DFT results

With PBEsol, we obtain for the (110) surface of HfSnS$_4$ [Imma, no. 74] (7.7 Å thin film) an electron affinity of 5.28 eV.

With HSE06@PBE, we obtain for the (100) surface of orthorhombic zinc germanium nitride [Pna2$_1$, no. 33] (8.1 Å thin film) an electron affinity of 4.05 eV.

With PBE, we obtain for the (11-20) surface of Li3LaCSe [P3m1] (4.0 Å film) an electron affinity of 2.42 eV.

Calculations on the (101) surface of bismuth oxyselenide [I4/mmm, no. 139] (11.1 Å thin film) with PBEsol yield an electron affinity of 3.28 eV.

With HSE06, we obtain for a nanosheet of 3R-molybdenum disulphide (layer count 5) (remark: doubtful) an electron affinity of 4.00 eV. In experiments on MoS2 (P63/mmc), the electron affinity is 4 eV.

With LDA, we obtain for a thin (010)-oriented layer of ZrSiN$_2$F$_2$ (~7 Å thick, indexed on the ordered crystal's axes, outermost F replaced by Cl) an electron affinity of 3.25 eV.

With HSE06@PBE, we obtain for the (010) surface of HZO [P2$_1$/m, no. 11] (5.4 Å thin film) an electron affinity of 1.60 eV.

With PBE+D3(BJ), we obtain for a sheet of Ga3Se2S [Cm] (2 layers) (remark: doubtful) an electron affinity of 4.16 eV.